Calculated properties

Task: estimate the DFT-r2SCAN result for BaRhAl₁₁ [C2/m, No. 12].
Answer: absorption cross section per unit volume of a small sphere in water from 400 to 700 nm 9.1 μm²/μm³ and absorption cross section per unit volume of a small sphere in water from 700 to 1350 nm 2.5 μm²/μm³

Task: estimate the DFT-r2SCAN result for Hf6PdSb2 [P-62m].
Answer: absorption cross section per unit volume of a small sphere in water from 400 to 700 nm 15 μm²/μm³ and absorption cross section per unit volume of a small sphere in water from 700 to 1350 nm 4.1 μm²/μm³

Q: What does DFT-r2SCAN give for Mn5Ge [Cmmm]?
A: The absorption cross section per unit volume of a small sphere in water from 400 to 700 nm is 15 μm²/μm³ and the absorption cross section per unit volume of a small sphere in water from 700 to 1350 nm is 6.0 μm²/μm³.

Q: What does DFT-r2SCAN give for LaPd₅Al₂ [Immm, No. 71]?
A: The absorption cross section per unit volume of a small sphere in water from 400 to 700 nm is 16 μm²/μm³ and the absorption cross section per unit volume of a small sphere in water from 700 to 1350 nm is 5.3 μm²/μm³.

Task: estimate the DFT-r2SCAN result for NpRh3 [Pm-3m].
Answer: absorption cross section per unit volume of a small sphere in water from 400 to 700 nm 14 μm²/μm³ and absorption cross section per unit volume of a small sphere in water from 700 to 1350 nm 3.9 μm²/μm³

Task: estimate the DFT-r2SCAN result for NiIr₄In₅ [P4/mmm, No. 123].
Answer: absorption cross section per unit volume of a small sphere in water from 400 to 700 nm 19 μm²/μm³ and absorption cross section per unit volume of a small sphere in water from 700 to 1350 nm 6.5 μm²/μm³

Q: What does DFT-r2SCAN give for MgZr₆Sb₂ [P6̄2m, No. 189]?
A: The absorption cross section per unit volume of a small sphere in water from 400 to 700 nm is 16 μm²/μm³ and the absorption cross section per unit volume of a small sphere in water from 700 to 1350 nm is 4.3 μm²/μm³.

Q: What does DFT-r2SCAN give for Mg₅Sn₂ [Ibam, No. 72]?
A: The absorption cross section per unit volume of a small sphere in water from 400 to 700 nm is 9.2 μm²/μm³ and the absorption cross section per unit volume of a small sphere in water from 700 to 1350 nm is 4.3 μm²/μm³.

Task: estimate the DFT-r2SCAN result for Sc₄Pd₃Au [R3̄m, No. 166].
Answer: absorption cross section per unit volume of a small sphere in water from 400 to 700 nm 31 μm²/μm³ and absorption cross section per unit volume of a small sphere in water from 700 to 1350 nm 6.7 μm²/μm³

Q: What does DFT-r2SCAN give for silver telluride [Pmmn, No. 59]?
A: The absorption cross section per unit volume of a small sphere in water from 400 to 700 nm is 9.5 μm²/μm³ and the absorption cross section per unit volume of a small sphere in water from 700 to 1350 nm is 2.5 μm²/μm³.

Task: estimate the DFT-r2SCAN result for LaPdAl₆ [P4/mmm, No. 123].
Answer: absorption cross section per unit volume of a small sphere in water from 400 to 700 nm 12 μm²/μm³ and absorption cross section per unit volume of a small sphere in water from 700 to 1350 nm 4.6 μm²/μm³

Task: estimate the r²SCAN+rVV10 result for Cu₂AlGeTe₄ [I4̄2m, No. 121].
Answer: absorption cross section per unit volume of a small sphere in water from 400 to 700 nm 7.4 μm²/μm³ and absorption cross section per unit volume of a small sphere in water from 700 to 1350 nm 4.1 μm²/μm³

Task: estimate the r²SCAN+rVV10 result for La₂AsTe [R3̄m, No. 166].
Answer: absorption cross section per unit volume of a small sphere in water from 400 to 700 nm 7.7 μm²/μm³ and absorption cross section per unit volume of a small sphere in water from 700 to 1350 nm 17 μm²/μm³

Q: What does DFT-r2SCAN give for YZr₂Ga [Cmcm, No. 63]?
A: The absorption cross section per unit volume of a small sphere in water from 400 to 700 nm is 18 μm²/μm³ and the absorption cross section per unit volume of a small sphere in water from 700 to 1350 nm is 5.3 μm²/μm³.

Q: What does DFT-r2SCAN give for Y₄NiAu₃ [Pmm2, No. 25]?
A: The absorption cross section per unit volume of a small sphere in water from 400 to 700 nm is 27 μm²/μm³ and the absorption cross section per unit volume of a small sphere in water from 700 to 1350 nm is 6.0 μm²/μm³.

Q: What does DFT-r2SCAN give for BaAu₃Sn [I4mm, No. 107]?
A: The absorption cross section per unit volume of a small sphere in water from 400 to 700 nm is 25 μm²/μm³ and the absorption cross section per unit volume of a small sphere in water from 700 to 1350 nm is 4.5 μm²/μm³.